Al2GaTi5 [#139] was studied in r²SCAN, where its average partial charge on titanium by Bader partitioning equals 0.65 e, its average partial charge on gallium by Bader partitioning equals -1.62 e and its average partial charge on aluminum by Bader partitioning equals -0.81 e.